Calculated properties

unsaturated bond on a Si atom bonded to three C atoms, close to the interface of SiO2 on 4H-SiC(11-20), 0.8 Å into the 4H-SiC from interface 1, total charge 0, reaction: Si-H + H2O → Si-OH + H2 by DFT (r2SCAN) (remark: one path at one site in one model; more than one step, with one saddle converged; the reactants have a lower arrangement; not checked against measurements) → activation barrier in the forward direction 1.60 eV
Si vacancy near the SiO2/Si0.75Ge0.25(110) interface (Si0.75Ge0.25 strained to Si), 8.7 Å deep in Si0.75Ge0.25 from interface 1, site coordinated by 3 Ge and 1 Si by hybrid DFT (HSE06) (remark: one site in one model; one charge is only metastable; not converged with the cell's size; this method missed its lab check) → vertical transition level relative to the valence band maximum of Si0.75Ge0.25, q = +1 → 0 0.19 eV, relaxation energy after the vertical transition from charge +1 to 0 0.38 eV, vertical transition level relative to the valence band maximum of Si0.75Ge0.25, q = 0 → +1 -0.42 eV, relaxation energy after the vertical transition from charge 0 to +1 0.22 eV, configuration-coordinate difference ΔQ between the +1 and 0 charge states 9.8 amu^½ Å